{"formula": "the reaction BC* → B* + C* on Si-terminated TaSi2(10-12)", "xc": "harmonic transition-state theory on r2SCAN+rVV10//rev-vdW-DF2", "remark": "the same calculation in rev-vdW-DF2 missed its lab check on barriers", "base-10 logarithm of the forward reaction rate constant in s⁻¹ at 200 °C": -4.5, "base-10 logarithm of the forward reaction rate constant in s⁻¹ at 300 °C": -1.4, "base-10 logarithm of the forward reaction rate constant in s⁻¹ at 400 °C": 0.7}
{"formula": "Pt(111) (bare) against a-Si3N4 terminated by NH2 at 4.3 per nm² and NH at 4.3 per nm²", "case": "initial uptake of MoF6 with no inhibitor, precursor pressure of 10 Pa", "xc": "transition-state theory on r2SCAN+rVV10 (no better than guessing on published processes)", "remark": "this method missed its lab check on sticking probabilities; first steps on ideal surfaces, not a film's selectivity; one patch of a glass that a learned potential made; the limits are for a further step that takes 1 s or no time; the slab has a lower form; this approach missed its lab check on selectivity; uptake on Pt(111) may be too high", "lower limit of log10 of the uptake-rate ratio Pt(111)/Si3N4 at 250 °C": -16.4, "lower limit of log10 of the uptake-rate ratio Pt(111)/Si3N4 at 400 °C": -15.1, "lower limit of log10 of the uptake-rate ratio Pt(111)/Si3N4 at 550 °C": -14.0, "upper limit of log10(R_Pt(111)/R_Si3N4) for uptake at 250 °C": -5.2, "upper limit of log10(R_Pt(111)/R_Si3N4) for uptake at 400 °C": -3.7, "upper limit of log10(R_Pt(111)/R_Si3N4) for uptake at 550 °C": -2.4}
{"formula": "*CH3CCHCCH → *CH2CCHCCH + *H on the Co/Si-terminated CoSi(100) facet", "xc": "harmonic transition-state theory on rev-vdW-DF2", "remark": "this method missed its lab check on barriers", "base-10 logarithm of the forward reaction rate constant in s⁻¹ at 200 °C": 4.4, "base-10 logarithm of the forward reaction rate constant in s⁻¹ at 300 °C": 5.9, "base-10 logarithm of the forward reaction rate constant in s⁻¹ at 400 °C": 6.9, "log10 of the reverse rate coefficient in s⁻¹ per surface site at 300 °C, for unit coverages of the reacting species": 10.0}
{"formula": "amorphous In-Ga-Zn oxide (In:Ga:Zn = 1:1:2)", "case": "O atom (neighbours Ga at 1.87 Å (which has 4 O), Zn at 2.12 Å (4 O), Zn at 2.12 Å (4 O), In at 2.39 Å (6 O); 3.96 Å from the defect) at an O vacancy holding one H (charge +1; as H on metal; the missing O was bonded to 2 In and 2 Zn; nearest metals In at 1.9 Å, Zn at 2.5 Å, In at 2.6 Å, Zn at 3.0 Å and Zn at 3.4 Å)", "xc": "LAK ΔSCF on r2SCAN geometries", "remark": "not checked against measurements; a learned potential made the glass; without the cell's charged background, about 0.2 eV higher per unit of positive charge", "O 1s core-level shift (CLS) from the mean O binding energy in the pristine film [eV]": 0.07}
{"formula": "S_Nb in Nb(110) (site depth 2.2 Å)", "xc": "rev-vdW-DF2", "remark": "this method missed its lab check on pure metals; a whole plane shifted sideways, so it may depend on the slab's size", "E_f(S_Nb) referenced to H2S(g) − H2(g) and solid Nb [eV]": -0.52, "E_seg (vs. equivalent site 4.6 Å deep, negative when this site is preferred) [eV]": 0.14}
{"formula": "wurtzite gallium nitride", "case": "F_N, total magnetic moment 0 μB for q = +2 and 1 μB for q = +1", "xc": "HISS", "remark": "one charge is never the lowest (negative U); one vibration describes it poorly; such barriers missed their lab check, and real ones can be far lower", "classical hole trapping barrier from configuration-coordinate potential energy curves, defect charge +1 before capture [eV]": 1.08}
{"formula": "bare Cu(111) surface", "case": "ordered monolayer of the carboxylic acid C13H23F3O2 (R-COOH → RCOO* + ½ H2, R = 12,12,12-trifluorododecyl), 3.64 molecules/nm², 1 per cell", "xc": "r2SCAN+rVV10 on rev-vdW-DF2 geometries", "remark": "not checked against measurements", "grafting energy per molecule from the vapour onto the ungrafted surface (favourable when negative) [eV]": -1.77, "work function of the bare surface [eV]": 4.95}
{"formula": "rutile tin dioxide", "case": "N_O–V_O complex, charge +2, spin 1/2, about C2v symmetry, nucleus: N with 3 Sn at 2.07 to 2.25 Å, part of the defect and with the most spin", "xc": "HSE06", "isotropic hyperfine parameter A_iso of ¹⁴N [MHz]": 33.4, "nitrogen-14 anisotropic hyperfine parameter (A∥ − a)/2 [MHz]": 42.2, "CQ(¹⁴N) [MHz]": 3.44, "electric field gradient asymmetry parameter": 0.06, "Voronoi atomic spin population ρ [electrons]": 0.942, "local s-channel spin population (PAW-sphere projection) [electrons]": 0.024}
{"formula": "adsorption structure of ClF3 on bare, non-hydroxylated β-Ga2O3(010)", "case": "not dissociated, surface concentration 0.73E14 cm-2", "xc": "r2SCAN+rVV10", "remark": "the surface is metastable, as it has a lower form; at best metastable, as a reacted form is lower in r2SCAN+rVV10", "shortest F-Ga bond length between adsorbate and surface [Å]": 2.07, "largest Cl-F bond length change, adsorbed minus free molecule [Å]": 0.145}
{"formula": "dissociation of adsorbed CH3C(C)CH3 into adsorbed CH3C(C)CH2 and H on Mo/N-terminated β-Mo2N(001)", "xc": "r2SCAN+rVV10//rev-vdW-DF2", "remark": "not checked against measurements", "surface reaction energy ΔE, each adsorbate in its own cell [eV]": -0.08}
{"formula": "HfCp(NH) adsorbed on Hf/N-terminated HfN(100)", "xc": "rev-vdW-DF2", "remark": "the program warned about an electronic state", "net Bader charge of the adsorbate [e]": -0.42, "adsorbate-induced work function change, one adsorbate per 1.03 nm² [eV]": 0.33, "largest harmonic frequency of the adsorbed species [cm⁻¹]": 3444}
{"formula": "non-crystalline In–Ga–Zn oxide with [In]:[Ga]:[Zn] = 1:3:6", "case": "Zn atom (bonded to 3 O and 1 H; to 4 O without the defect; 1.72 Å from the defect) at an O vacancy holding two H (charge 0; as two H on metals; the missing O was bonded to 1 Ga and 3 Zn; nearest metals Zn at 2.0 Å, Zn at 2.1 Å, Ga at 2.6 Å, Zn at 2.8 Å and Zn at 3.3 Å)", "xc": "LAK on r2SCAN geometries", "remark": "such values missed their lab check; a learned potential made the glass", "nuclear quadrupole coupling constant C_Q of ⁶⁷Zn [MHz]": -19.6}
{"formula": "atomic F adsorbed on Si(111), with one H on each top Si atom", "case": "coverage 0.87 per nm²", "xc": "r2SCAN+rVV10", "remark": "a bond of the surface opens", "surface distortion energy [eV]": 1.85, "adsorbate-surface interaction energy relative to the deformed fragments [eV]": -5.19, "ΔEc,nl on adsorption (nonlocal dispersion term) [eV]": -0.06, "ΔE_ZPE on adsorption [eV]": 0.06, "highest adsorbate harmonic frequency [cm⁻¹]": 771}
{"formula": "bare W(110)", "case": "reaction MoCl5 → MoCl4* + Cl* at a full inhibitor layer of methanesulfonic acid (bound by MeSO3H → CH3SO3* + ½ H2; 6.1 per nm²), 1.48 nm² cell", "xc": "optB88-vdW//r2SCAN+rVV10", "remark": "not checked against measurements; from a constrained structure, not a true saddle; the adsorbed precursor is ionized, so this holds only at about one per cell", "energy barrier with respect to the adsorbed state [eV]": 4.64}
{"formula": "Pca2_1 ZrO2 (100) slab in vacuum (6 cation layers)", "case": "top and bottom surfaces each with 1 NH replacing oxygen per 26 Å² cell, polar direction c", "xc": "one-shot HSE06 on r2SCAN+rVV10 orbitals and geometries", "remark": "not checked against measurements; sensitive to the arrangement of H; the k-mesh can miss a band edge", "electron affinity (EA) based on the bulk conduction band edge, averaged over the top and bottom surfaces [eV]": 1.90}
{"formula": "hexagonal cobalt (Co)", "sg": "P63/mmc, no. 194", "case": "isolated 0.79 nm thick (0001) slab, 4-layer slab at 300 K, current in the [1-100] direction", "xc": "PBEsol", "remark": "not checked against measurements; a lower magnetic state may have been missed", "ballistic conductance per unit width [G₀/nm]": 12.3, "area-normalized ballistic conductance [×10¹⁵ S/m²]": 1.20, "specific ballistic conductance (G/A) divided by its bulk value": 1.11, "relative conductivity σ/σ_bulk (constant-τ approximation, same τ for both)": 1.31, "percentage of ballistic conductance carried by majority-spin electrons [%]": 43}